HgCdSeTe [R3m], on the lattice of HgZnSeTe / SCAN / density of states within about 0.2 eV of the Fermi level: 0.428 states/eV per atom / mean Fermi velocity: 6.175 10⁵ m/s
GeO (germanium(II) oxide), sheet / DFT-PBEsol / mean electron mass: 0.64 electron masses
Mg2SSe [P-4m2] / DFT-PBEsol / lowest optical phonon at the zone centre (negative if imaginary): 96.79 cm⁻¹ / mean electronic relative permittivity: 4.463 / long-wavelength refractive index (mean over directions): 2.113 / birefringence (extraordinary less ordinary index): 0.002
MgCd2CuS4 [No. 156] / PET-OMat-S (machine-learned potential) / shear modulus (Hill average): 15.56 GPa / Young's modulus (Hill average): 42.72 GPa / elastic constant C11: 78.03 GPa / elastic constant C12: 46.71 GPa / elastic constant C13: 41.26 GPa / elastic constant C33: 90.33 GPa
W2TaN3 [No. 187] / SevenNet-l3i5 (machine-learned potential) / elastic constant C44: 114.7 GPa / Poisson's ratio (Hill average): 0.351 / longitudinal speed of sound in a polycrystal: 5.736 km/s / transverse speed of sound in a polycrystal: 2.744 km/s / elastic Debye temperature: 421.3 K
cubic germanium monotelluride [No. 225] / DFT-HSE06 / calculated band gap: 0.3 eV [measured: GeTe (amorphous): optical gap = 0.5 eV (300 K, photon energy where absorption coefficient is 100 cm-1, optical absorption)]
ordered Si0.5Sn0.5 [No. 186] / PW91 / energy of formation: 0.2 eV per atom
KZn4PO3 [P-6m2] / MACE-MPA-0 (machine-learned potential) / elastic constant C44: 14.49 GPa
ordered ZnS0.75Te0.25 [No. 8] / DFT-PBE / lowest optical phonon at the zone centre (negative if imaginary): 49.97 cm⁻¹
Mg2AsCl [No. 156], +1.2% biaxial strain in the (0001) plane / MACE-MPA-0+D3(BJ) (machine-learned potential) / volume: 23 Å³ per atom
ordered SnSe0.5Te0.5 [No. 123], at 1.5 GPa / DFT-HSE06 / calculated band gap: 0.0 eV
LaMnSi2 [No. 63], +2.4% biaxial strain in the (100) plane / SevenNet-l3i5 (machine-learned potential) / energy relative to the unstrained cell: 9.661 meV/atom / mean in-plane stress, positive in tension: 3.305 GPa
CaMn2Sb2 [P-3m1] / HSEsol / net moment: 0.0 μB per atom
PbSnO2 [No. 99], +1.5% uniaxial strain along [110], other dimensions held / HSE06@PBE / calculated band gap: 1.4 eV
ordered Zr0.5Ti0.5N [No. 123] / HSEsol / calculated band gap: 0.0 eV
Mo2SeS3, sheet, -0.8% biaxial strain in its plane / PW91 / mean electron mass: 0.53 electron masses